DFT results

| compound | symmetry | method | result |
|---|---|---|---|
| Pt$_{6}$InGa | P4/mmm | DFT-r2SCAN | formation energy -0.44 eV/atom |
| Ba$_{2}$YScTe$_{5}$ | Cmc2$_{1}$ | DFT-HSE06 | calculated least direct gap 1.83 eV; calculated band gap with spin-orbit coupling 1.39 eV; calculated least direct gap with spin-orbit coupling 1.64 eV |
| Cs$_{2}$AcScTe$_{4}$ | P2/m | r2SCAN+rVV10 | electron density of states mass 1.1 m_e; effective density of conduction states at 300 K 3e+19 per cm³; distance to the next conduction band 0.05 eV; hole mass 0.63 m_e; hole density of states mass 0.85 m_e; effective density of valence states at 300 K 2e+19 per cm³ |
| BaNi$_{2}$Zn | R$\bar{3}$m | DFT-r2SCAN | width of hyperbolic range 0.07 eV; mean interband ε2 from 800 to 2500 nm 18 |
| Y2Pt2Si | C2/c | DFT-r2SCAN | mean Bader charge (Y) 1.72 e; mean Bader charge (Pt) -1.65 e; mean Bader charge (Si) -0.15 e |
| C$_{9}$H$_{27}$Ge$_{4}$ | R$\bar{3}$ | r2SCAN+rVV10 | electron mass (in the ab plane) 0.89 m_e; electron mass (along c) 0.87 m_e |
| Na$_{8}$GeSi$_{6}$O$_{18}$ | R$\bar{3}$m | r2SCAN shifted to the HSE06 gap | refractive index at 589 nm (across c) 1.58; refractive index at 589 nm (along c) 1.59 |
| Cu$_{2}$ZrTe$_{3}$ | P2$_{1}$/m | r2SCAN+rVV10 | colour CIELAB (L*) 69; colour CIELAB (a*) -2; colour CIELAB (b*) -1; colour CIELAB (C*) 2 |